Computed values

6H-SiC (P63mc), -1.2% biaxial strain in the (11-20) plane by PBEsol => CBM effective mass 0.44 m₀ [lab value: unstrained SiC (6H, P63mc): electron mass 0.69 m_e]
Li2TaNbO6 (P4/mmm) by LDA (remark: doubtful) => CBM effective mass 0.39 m₀